Pt₃Se₄Te₂ (space group C2/m), (010) surface plane, 7.7 Å film | DFT-PBEsol | surface energy: 1.02 J/m2
ilmenite CdTiO3 (space group R-3), (10-11) surface, 4.3 Å film | DFT (r2SCAN) | surface energy: 1.13 J/m2
GaLuO₃ (space group R3c), (112̄0) surface plane, 5.4 Å film | DFT (r2SCAN) | surface energy: 1.29 J/m2
FeNiB2 (space group Amm2), (010) surface, 8.8 Å film | MACE-MPA-0 (machine-learned potential) | surface energy: 2.65 J/m2
As₆Ga₅In (space group Cm), (010) surface plane, 18.6 Å film | PET-MAD-S 1.6+D3(BJ) (machine-learned potential) | surface energy: 0.80 J/m2
N₂SiZn (space group R3̄m), (112̄0) surface plane, 5.7 Å film | DFT-PBE | surface energy: 1.17 J/m2
HfTi₂ (space group C2/m), (110) surface plane, 8.6 Å film | DFT-PBE (remark: doubtful: it includes the strain energy of another functional's geometry) | surface energy: 1.92 J/m2
CHf₂N₃Zr₂ (space group R3m), (112̄0) surface plane, 4.8 Å film | DFT (r2SCAN) (remark: doubtful: it includes the strain energy of another functional's geometry) | surface energy: 3.22 J/m2
NaCl-type TeYb, (001) surface plane, 9.3 Å film | DFT (r2SCAN) | surface energy: 0.43 J/m2
CoFe (space group Cmmm), (100) surface plane, 6.9 Å film | MEAM (force field) | surface energy: 2.45 J/m2
omega-phase Ti, (112̄0) surface plane, 11.4 Å film | DFT (r2SCAN) (remark: doubtful: it includes the strain energy of another functional's geometry) | surface energy: 2.29 J/m2 [expt.: Ti (P63/mmc): mean surface energy 1.7 J/m²]
L21 AlCu₂Zr, (110) surface plane, 4.4 Å film | DFT (LDA) (remark: doubtful: it includes the strain energy of another functional's geometry) | surface energy: 2.23 J/m2
Cr (space group Im3̄m), (111) surface plane, 9.9 Å film | RPBE (remark: doubtful: it includes the strain energy of another functional's geometry) | surface energy: 3.23 J/m2 [expt.: Cr (bcc, Im-3m): mean surface energy 2.2 J/m²]
β-AlCo, (110) surface plane, 7.9 Å film | DFT (r2SCAN) (remark: doubtful: it includes the strain energy of another functional's geometry) | surface energy: 2.46 J/m2
Mg₅S₄Te (space group R3̄m), (112̄0) surface plane, 7.5 Å film | MACE-MPA-0 (machine-learned potential) | surface energy: 0.53 J/m2
wurtzite GaN (space group P63mc), (10-10) surface, 11.2 Å film | r²SCAN+rVV10 (remark: doubtful: it includes the strain energy of another functional's geometry) | surface energy: 2.01 J/m2